DFT results

DFT-PBEsol gives Cd₂HgZnS₄ [No. 8] a hole mass (harmonic mean over directions) of 0.220 m_e. DFT-r2SCAN predicts that CsBiSSe [No. 160] (+0.8% isotropic strain within the (0001) plane) has a hole mass (harmonic mean over directions) of 0.852 m_e, an energy relative to the unstrained cell of 0.844 meV/atom and a mean in-plane stress, positive in tension of 0.514 GPa.